| Crystal | Symmetry | Theory | Result |
|---|---|---|---|
| Th2CoAu | P21/m, #11 | DFT (r2SCAN) | electrons per atom (filled shells, Th 6d) 2.9; band centre from the Fermi level (filled shells, Th 6d) -2.23 eV; electrons per atom (filled shells, Th 5f) 0.5; band centre from the Fermi level (filled shells, Th 5f) -1.65 eV; electrons per atom (filled shells, Co 3d) 7.9; band centre from the Fermi level (filled shells, Co 3d) -1.86 eV |
| Na3B3O4(OH)4 | Cc | DFT (r2SCAN) | electrons per atom (filled shells, H 1s) 0.4; band centre from the valence band top (filled shells, H 1s) -6.11 eV; electrons per atom (filled shells, B 2p) 1.1; band centre from the valence band top (filled shells, B 2p) -4.94 eV; electrons per atom (filled shells, O 2p) 5.0; band centre from the valence band top (filled shells, O 2p) -2.75 eV |
| Ti2MoFe | Pmma, #51 | DFT (r2SCAN) | electrons per atom (filled shells, Ti 3d) 2.9; band centre from the Fermi level (filled shells, Ti 3d) -1.63 eV; electrons per atom (filled shells, Mo 4d) 5.5; band centre from the Fermi level (filled shells, Mo 4d) -1.77 eV; electrons per atom (filled shells, Fe 3d) 6.8; band centre from the Fermi level (filled shells, Fe 3d) -2.03 eV |
| Rb3AsO3S | P21/m | DFT (r2SCAN) | electrons per atom (filled shells, Rb 4p) 6.0; band centre from the valence band top (filled shells, Rb 4p) -9.50 eV; electrons per atom (filled shells, As 4s) 0.6; band centre from the valence band top (filled shells, As 4s) -8.08 eV; electrons per atom (filled shells, As 4p) 1.6; band centre from the valence band top (filled shells, As 4p) -4.64 eV |
| Tl3Sr2PaSe6 | C2/m, #12 | r2SCAN+rVV10 | electrons per atom (filled shells, Tl 6s) 1.9; band centre from the valence band top (filled shells, Tl 6s) -4.23 eV; electrons per atom (filled shells, Tl 6p) 1.0; electrons per atom (filled shells, Pa 6d) 2.8; electrons per atom (filled shells, Pa 5f) 1.7; band centre from the valence band top (filled shells, Pa 5f) -1.14 eV |
| Fr2UCl6 | P-3m1 | r2SCAN+U | electrons per atom (filled shells, U 6d) 2.2; electrons per atom (filled shells, U 5f) 2.8; band centre from the valence band top (filled shells, U 5f) -0.84 eV; electrons per atom (filled shells, Cl 3p) 5.4; band centre from the valence band top (filled shells, Cl 3p) -2.43 eV |
| K6AlP3 | P21/m, #11 | r2SCAN+rVV10 | electrons per atom (filled shells, K 3p) 6.0; band centre from the valence band top (filled shells, K 3p) -14.94 eV; electrons per atom (filled shells, Al 3p) 2.0; electrons per atom (filled shells, P 3p) 4.6; band centre from the valence band top (filled shells, P 3p) -1.19 eV |
| Eu2Zn2P3 | C2/m, #12 | DFT (r2SCAN) | electrons per atom (filled shells, Eu 5d) 1.7; electrons per atom (filled shells, Eu 4f) 6.9; band centre from the Fermi level (filled shells, Eu 4f) -0.43 eV; electrons per atom (filled shells, Zn 3d) 10; band centre from the Fermi level (filled shells, Zn 3d) -8.17 eV; electrons per atom (filled shells, P 3p) 4.1 |
| MoRh5Pt2 | Pbam, #55 | DFT (r2SCAN) | electrons per atom (filled shells, Mo 4d) 5.0; band centre from the Fermi level (filled shells, Mo 4d) -3.49 eV; electrons per atom (filled shells, Rh 4d) 8.2; band centre from the Fermi level (filled shells, Rh 4d) -2.96 eV; electrons per atom (filled shells, Pt 5d) 8.8; band centre from the Fermi level (filled shells, Pt 5d) -4.21 eV |
| Rb7GdFe6O2(PO4)8 | P-1, #2 | r2SCAN+U | electrons per atom (filled shells, Rb 4p) 6.0; band centre from the valence band top (filled shells, Rb 4p) -9.30 eV; electrons per atom (filled shells, Gd 5d) 1.1; band centre from the valence band top (filled shells, Gd 5d) -3.80 eV; electrons per atom (filled shells, Gd 4f) 7.1; band centre from the valence band top (filled shells, Gd 4f) -2.57 eV |
| RhPt | C2/m, #12 | DFT (r2SCAN) | electrons per atom (filled shells, Rh 4d) 8.2; band centre from the Fermi level (filled shells, Rh 4d) -2.93 eV; electrons per atom (filled shells, Pt 5d) 8.9; band centre from the Fermi level (filled shells, Pt 5d) -3.81 eV |
| HfZrAuZn | Amm2, #38 | DFT (r2SCAN) | electrons per atom (filled shells, Zn 3d) 9.9; band centre from the Fermi level (filled shells, Zn 3d) -7.37 eV |